DFT results

Task: estimate the PBEsol result for CaZnC2O6 (R-3).
Answer: formation energy -1.92 eV/atom